DFT results

Formula & Case & Theory & Shortest Pb–S bond length, q = -1 [Å] & off-center displacement of Pb (charge state -1) [Å] & Shortest Pb–S bond length, q = -2 [Å] & off-center displacement of Pb (charge state -2) [Å] \\
\hline
2H-molybdenum(IV) sulfide & Pb incorporated on the Mo sublattice & r2SCAN+rVV10 & 2.57 & 0.06 & 2.57 & 0.09 \\